DFT results

Crystal & Space group & Functional & Heat of formation [eV atom⁻¹] \\
\hline
YZr5N6 & C2/m & r²SCAN+rVV10 & -2.02 \\